DFT results

Task: estimate the r2SCAN with semicore states result for an O atom (bonded to 3 In at 2.07 to 2.16 Å) in amorphous In2O3 (defect-free, quenched sample 7) (remark: such values missed their lab check; a learned potential made the glass).
Answer: ¹⁷O quadrupole coupling constant (C_Q) 5.06 MHz

Task: estimate the DFT-r2SCAN result for Mg-W co-doped wurtzite GaN with 6.25% Mg and 2.08% W on the cation sites (zero stress, single Ga44Mg3WN48 SQS, homogeneous polarization switching via the nonpolar h-BN-like phase) (remark: the same calculation in r2SCAN+rVV10 missed its lab check; real films switch at far lower fields).
Answer: intrinsic switching field from the maximum slope of the energy path, forward 36.0 MV/cm and intrinsic coercive field from max. dE/dP along the path, backward switching 36.7 MV/cm

Task: estimate the rev-vdW-DF2 result for an ordered monolayer of the thiol C11H24OS (R-SH → RS* + ½ H2, R = 11-hydroxyundecyl) on pristine NiAl(110) (Γ = 3.46 molecules nm⁻², 2/cell) (remark: this kind of calculation missed its lab check; such tilts were far too large).
Answer: average angle between the molecular tails and the surface normal 54 °

Q: What does DFT-r2SCAN give for polar Pca2₁ HfO2 with cation-site fractions of 3.12% Ca and 3.12% W (zero stress, one Hf30CaWO64 special quasirandom structure (SQS)) (remark: not checked against measurements)?
A: The mean electronic dielectric constant is 4.75.

Q: What does ωB97X-D3(BJ) give for the gas-phase ligand exchange Pt(MeCp)(CH3)3 + Si2H6 → PtH(MeCp)(CH3)2 + CH3SiH2SiH3?
A: The change in entropy from reactants to products at 298 K and 1 bar is 21.8 J/(mol K).

Q: What does DD-r2SCAN give for a Ge-on-Si substitution complexed with a Mg-on-Si substitution in 4H-SiC (Si(h) and Si(k) sites, total magnetization 1 μ_B (q = -1) and 0 μ_B (q = -2)) (remark: the pair isn't bound at some charges; such values missed their lab check)?
A: The Franck–Condon relaxation energy in charge state -1 after a vertical transition from charge state -2 is 0.35 eV, the Huang–Rhys S of the final charge state -1 after a vertical transition at the geometry of charge state -2 is 5.4, the 1D effective phonon energy ħΩ, charge -1, -1/-2 CCD is 57 meV, the Franck–Condon relaxation energy in charge state -2 after a vertical transition from charge state -1 is 0.42 eV, the Huang–Rhys S of the final charge state -2 after a vertical transition at the geometry of charge state -1 is 6.0 and the 1D effective phonon energy ħΩ, charge -2, -1/-2 CCD is 63 meV.

Q: What does RPBE//rev-vdW-DF2 give for the reaction Ru(CH3)Cp(CO)2* → RuCp(CO)2* + CH3* on Ru(0001) precovered with 6.3 CH3 per nm² (in-plane cell area 1.59 nm²) (remark: the layer rearranges into a higher form than its reference, and a lower one may exist; the search may have missed a lower arrangement of the layer; the reactant is unbound in this method, so this means little)?
A: The transition-state energy relative to the adsorbed reactant is 0.83 eV.

Q: What does HSE06 on r2SCAN geometries give for an O atom (bonded to 2 In and 1 Ga; 2.69 Å from the defect) at interstitial H (charge -1; as H on metal; nearest metals Ga at 1.6 Å, In at 2.0 Å, Zn at 3.0 Å, Ga at 3.1 Å and In at 3.5 Å) in a-In–Ga–Zn–O with cation ratio In:Ga:Zn = 2:3:1 (remark: such values missed their lab check; a learned potential made the glass; usually not the lowest form at this charge; includes a lasting rearrangement of the glass)?
A: The ¹⁷O quadrupole coupling constant (C_Q) is 5.71 MHz.

Task: estimate the DD-r2SCAN result for a N vacancy in hexagonal BN (M_tot = 1 μ_B at q = 0, M_tot = 0 μ_B at q = -1) (remark: such values missed their lab check).
Answer: vertical optical emission energy, conduction band to defect, charge 0 before capture 0.94 eV, vertical electron photoionization energy of the defect in charge state -1 2.53 eV, photon energy of vertical emission on hole capture at charge -1, if radiative 4.21 eV and E_abs for hole photoemission to the valence band from q = 0 (vertical) 5.79 eV

Task: estimate the PBEsol ΔSCF on r2SCAN+rVV10 geometries result for a C atom (in C5H16NSi, which has no bond to the surface; bonded to 3 H and N; one of 2 alike) of reacted SiMe3(NMe2) (turned into C5H16NSi (with H from the slab, with no bond to the surface)) on GaN(0001) surface with 3/4 of the topmost Ga atoms terminated by OH and the remaining 1/4 by H2O (at a coverage of 0.95/nm²) (remark: its lab check passed, but had no case like this; the slab has an unscreened polarization field; the surface is metastable, as it has a lower form; the slab's own field lowers the top's lines by roughly 0.2 eV against the substrate's; other products may be lower).
Answer: C 1s core ionization energy (relative to the vacuum level of the surface with no adsorbate, calibrated using one experimental peak) 291.51 eV

Task: estimate the rev-vdW-DF2 result for adsorbed AlCl3 on an Al3Sc(111) surface terminated by aluminum and scandium and already carrying 2.5 acetylacetonate ligands per square nanometer (2.03 nm² cell, acac: acetylacetonate) (remark: this method missed its lab check on clean surfaces; the layer rearranges into a higher form than its reference, and a lower one may exist; the clean surface's cell may differ in width).
Answer: shift in adsorption energy vs. the clean surface (positive if weaker) -0.11 eV

Q: What does RPBE at r2SCAN's lattice give for Si on Al's site next to Zn on Al's site in wurtzite AlN in P63mc (charge +1, C1 symmetry, atom: the defect's Si, with 4 N as neighbours)?
A: The highest single-atom vibrational wavenumber with all other atoms frozen is 570 cm^-1.